According to BLYP, a neutral vacancy on the Cl sublattice in CaCl2 (Fm-3m, No. 225) (24-atom supercell) has a net spin magnetisation per cell of 1 Bohr magnetons and a maximum local spin moment of 0.046 Bohr magnetons.

At the PBE level, a neutral vacancy on the Ge sublattice in W3Ge2Si4 (I4/mmm, No. 139) (36-atom cell, chemical potentials of the pure elements) shows an E_f of 1.60 eV.

According to rev-vdW-DF2, a neutral vacancy on the Si sublattice (6-fold site) in PdNi3Ge2Si2 (Pm, No. 6) (32-atom supercell) has an average DOS within approximately ±0.4 eV of the Fermi level of 0.316 states/eV per atom.

At the LAK level, the marcasite-type OsP2(010) surface (Pnnm, No. 58) (11.8 Å thick film) shows an IP of 5.62 eV.

According to PBE, the (110) surface of NiIr (P4/mmm) (7.5 Å film) has a surface formation energy of 2.56 J m-2.

At the PBE+D3(BJ) level, a neutral vacancy on the S sublattice (site 2 of 7) in ordered NbWS3.5Se0.5 (Pm, No. 6) (24-atom supercell) shows a mean outward NN displacement Δr around the defect of -0.097 Å and a largest displacement of a host atom of 0.164 Å.

At the PBE level, CsKNaScF6 (Pmmm) shows an enthalpy of formation of -3.26 eV/atom.

At the LDA level, a neutral S-on-Sn antisite in ZrSnS4 (P-3m1) (24-atom cell, from the pure elements) shows an E_f of 2.25 eV.

At the PBEsol level, ScInGaAlO6 (R3, No. 146) shows an enthalpy of formation of -2.54 eV/atom.

According to r2SCAN+D3(BJ), a neutral vacancy on the O sublattice (site 1 of 4) in ordered Mg2Ge0.5Si0.5O4 (P3m1, No. 156) (28-atom supercell) has a calculated maximum gap around the Fermi energy of 3.942 eV and a calculated E_LUMO − E_HOMO of 3.942 eV.

According to PBE0@PBE, the AlBN2(11-20) surface (P3m1, No. 156) (4.3 Å thick film) has an IP of 6.23 eV.

According to PBEsol, the ZnSnAsSb(11-20) surface (R3m, No. 160) (8.5 Å thick film) has a surface formation energy of 0.54 J m-2.

At the PBE level, the TiNbSi4(110) surface (F222, No. 22) (8.3 Å thick film) shows a workfunction of 4.29 eV.

At the PBE level, Ta6CN5 (Amm2, No. 38) shows a lattice constant a of 5.847 Å, a b of 9.135 Å, a unit-cell parameter c of 5.227 Å, a theoretical density of 13.89 g/cc, a nearest-neighbor distance averaged over all atoms of 2.091 Å and a minimum atomic pair distance r_min of 2.047 Å.

According to PET-OMat-S (machine-learned potential), the D019 Ti3Sn(0001) surface (P6_3/mmc, No. 194) (7.1 Å thick film) has a surface formation energy of 1.43 J m-2.

At the PBE level, TaP (P-6m2, No. 187) shows an average DOS within approximately ±0.2 eV of the Fermi level of 0.146 states/eV per atom.

According to PBEsol, a substitutional Ge impurity at the N site in AcN (P6_3mc, No. 186) (site fraction 1/24) has a substitution energy of 2.64 eV.

According to rev-vdW-DF2, a freestanding sheet of GeSb2Te4 (R3m, No. 160) (2-layer) (remark: doubtful) has a workfunction of 5.29 eV.

According to r2SCAN+rVV10, a neutral vacancy on the Mo sublattice (site 1 of 2) in ordered W0.25Mo0.75Te2 (Imm2, No. 44) (24-atom cell, chemical potentials of the pure elements) (remark: doubtful: it includes the strain energy of another functional's geometry) has an E_f of 3.49 eV.

At the r2SCAN level, the (001) surface of bcc Fe (Im-3m) (14.2 Å film) shows an average DOS within approximately ±0.2 eV of the Fermi level of 0.657 states/eV per atom, a spin polarization near the Fermi level of -64.62 % and a maximum local spin moment of 3.145 Bohr magnetons.

According to SCAN, the CaMgH4(100) surface (P2_1/m, No. 11) (5.8 Å thick film) has a calculated energy gap of 3.19 eV.

According to HSE06@PBE, a sheet of W2Se3S (Cm) (2 layers) (remark: doubtful) has an EA of 3.35 eV.

At the PBEsol level, the hcp Ti(0001) surface (20.9 Å thick film) shows an average DOS within approximately ±0.2 eV of the Fermi level of 1.324 states/eV per atom.

According to r2SCAN, the Li2CrO3(010) surface (Cc, No. 9) (12.7 Å thick film) has a calculated energy gap of 0.00 eV.